Calculated properties

* InAl7N8 in Cm, interstitial Pd, an ordered alloy: HSE06 (remark: a lower state may be missing; a further charge may be stable; this method missed its lab check) lowest value of q among the stable charge states 0.00 e
* CdMg3Te4 in P-43m, Si at an interstitial site (Si_i), alloy with ordered site occupancies: HSE06 (remark: a lower state may be missing; a charge may not be stable; a further charge may be stable; this method missed its lab check) lowest value of q among the stable charge states -2 e
* AlInP2 in P-4m2, Re replacing Al (Re_Al): HSE06 lowest value of q among the stable charge states -1 e
* Bi3SbTe6 in R-3m, Ta at an interstitial site (Ta_i), alloy with ordered site occupancies: DD-RSH-CAM (remark: a lower state may be missing; a further charge may be stable; this method missed its lab check) lowest value of q among the stable charge states 0.00 e
* ZnTe in F-43m, Rh on Zn's site: r²SCAN+rVV10 with HSE06 band edges (remark: a charge may not be stable) lowest value of q among the stable charge states -2 e
* Si2CN4 in Aea2, Ir replacing C (Ir_C): HSE06 (remark: a charge may not be stable; the carriers may be the host's own) lowest value of q among the stable charge states -4 e
* wurtzite BeO in P6_3mc, P replacing Be (P_Be): r²SCAN with HSE06 band edges lowest value of q among the stable charge states -5 e
* rhombohedral BaTiO3 in R3m, interstitial Mo: HSE06 (remark: a lower state may be missing; a further charge may be stable; this method missed its lab check) lowest value of q among the stable charge states -1 e
* Zn7MgSe8 in F-43m, As replacing Mg (As_Mg), alloy with ordered site occupancies: r²SCAN with HSE06 band edges lowest value of q among the stable charge states -1 e
* HfSiO4 in I4_1/amd, Bi replacing Si (Bi_Si): DD-RSH-CAM (remark: a further charge may be stable; the carriers may be the host's own; a charge may not be stable; this method missed its lab check) lowest value of q among the stable charge states -5 e
* ScAl7N8 in Cm, K on Al's site, an ordered alloy, on the 2a site with 4 N neighbours at a mean 1.91 Å: DD-RSH-CAM (remark: a lower state may be missing; a further charge may be stable) lowest value of q among the stable charge states -2 e
* ZnMgO2 in Pmc2_1, Re replacing Zn (Re_Zn), alloy with ordered site occupancies: DD-RSH-CAM (remark: a charge may not be stable) lowest value of q among the stable charge states -1 e
* rutile MgF2, Au at an interstitial site (Au_i): r²SCAN with HSE06 band edges (remark: a further charge may be stable; a lower state may be missing) lowest value of q among the stable charge states -1 e
* SnZn2O4 in P4_122, Pd replacing Sn (Pd_Sn): DD-RSH-CAM lowest value of q among the stable charge states -2 e
* CuAu-ordered AlGaAs2 in P-4m2, K replacing Al (K_Al), alloy with ordered site occupancies: HSE06 lowest value of q among the stable charge states -2 e
* Zn3MgSe4 in P-43m, P replacing Mg (P_Mg), alloy with ordered site occupancies: DD-RSH-CAM (remark: a charge may not be stable; a further charge may be stable) lowest value of q among the stable charge states -2 e